Calculations on hcp Ru(10-10) with an O coverage of 16.3 atoms/nm², randomly deposited and annealed (mean of 2 samples, cut with its top layer 0.78 Å above the next, 92 Å² surface cell) with r²SCAN yield a d_Ru-O (mean, added atom–substrate bonds) of 1.98 Å.